DFT results

| compound | symmetry | theory | result |
|---|---|---|---|
| Pd2SbTe3 | P-3m1, no. 164 | DFT (r2SCAN) | volume-normalized absorption cross section of a small nanosphere in water (400–700 nm) 14 μm²/μm³; volume-normalized absorption cross section of a small nanosphere in water (700–1350 nm) 3.3 μm²/μm³ |
| C4H12I3O2S2Tl | C2/c | r2SCAN+rVV10 | electric field gradient (EFG) V_zz at sulfur nuclei -20.6 ×10²¹ V/m²; electric field gradient asymmetry η at the sulfur nucleus 0.41; magnitude of e²qQ/h at the S site 34.5 MHz; max. NQR freq. (S) 17.8 MHz |
| Cs2SrCo3F12 | C2/m, no. 12 | r2SCAN+U | Cs 5p electron count per atom (filled states) 6.0; barycentre of the filled part of the Cs 5p band referenced to the valence band edge E_v -6.76 eV; Co 3d electron count per atom (filled states) 6.8; barycentre of the filled part of the Co 3d band referenced to the valence band edge E_v -4.90 eV; F 2p electron count per atom (filled states) 5.7; barycentre of the filled part of the F 2p band referenced to the valence band edge E_v -4.02 eV |
| La14MgBi | P4/mmm, no. 123 | DFT (r2SCAN) | shortest La–Mg bond length 3.65 Å; shortest La–Bi bond length 3.66 Å; first-neighbor distance r(La–La) 3.66 Å |
| Ta3Mn2Fe | P4/mmm, no. 123 | DFT (r2SCAN) | shortest Ta–Mn bond length 2.63 Å; shortest Ta–Fe bond length 2.64 Å |
| KNa2Cl3 | P-3m1, no. 164 | DFT (r2SCAN) | electron band mass 0.43 mₑ |
| CsMoO3(IO3) | Pna21 | DFT (r2SCAN) | avg. Bader charge (Cs) 0.92 e; avg. Bader charge (Mo) 2.80 e; avg. Bader charge (I) 2.71 e; avg. Bader charge (O) -1.07 e |
| Au4In | Imma, no. 74 | DFT (r2SCAN) | Au 5d projected DOS at the Fermi level (states/eV per Au atom) 0.078; In 5s projected DOS at the Fermi level (states/eV per In atom) 0.13; In 5p projected DOS at the Fermi level (states/eV per In atom) 0.39 |
| Sr7H12At2 | P-6, no. 174 | r2SCAN shifted to the HSE06 gap + spin-orbit coupling | refractive index for 589 nm light polarised normal to the c axis 2.14; refractive index n in the crystallographic c direction at λ = 589 nm 2.10 |
| ScNbCoRu | F-43m, no. 216 | DFT (r2SCAN) | volume-normalized absorption cross section of a small nanosphere in water (400–700 nm) 8.8 μm²/μm³; volume-normalized absorption cross section of a small nanosphere in water (700–1350 nm) 4.6 μm²/μm³ |
| Ca2PdPt3Ge4 | P-4m2, no. 115 | DFT (r2SCAN) | width of the energy range where the principal components of Re ε differ in sign 0.00 eV; average imaginary part of the interband relative permittivity (800–2500 nm) 42 |
| LiAcUO5 | C2/c, no. 15 | DFT (r2SCAN) | energy separation between the two highest valence bands 0.23 eV |